With PBE, we obtain for HfWV2O8 [P2] an average volume per atom of 12.5 Å³ per atom. With r2SCAN, we obtain for ZrTiO4 [P21] an average volume per atom of 10.7 Å³ per atom. Calculations on BaSrZrNbO6 [F-43m] with PBEsol yield an average volume per atom of 13.8 Å³ per atom. With PBEsol, we obtain for the Ti-Mo-Co compound TiMoCo [Ima2, orthorhombic] an average volume per atom of 13.7 Å³ per atom. Calculations on MgSnO2 [P21/m] (-0.5% uniaxial strain along [010]) with LAK yield an average volume per atom of 16.8 Å³ per atom. With PBE+D3, we obtain for ordered Ge₀.₅Si₀.₅O₂ [P2₁, monoclinic] an average volume per atom of 14.1 Å³ per atom. Calculations on Nb₂BiAsS₄ [P-3m1, trigonal] with PBE yield an average volume per atom of 20.8 Å³ per atom. Calculations on Ga2PCl [P-6m2] with rev-vdW-DF2 yield an average volume per atom of 28.8 Å³ per atom.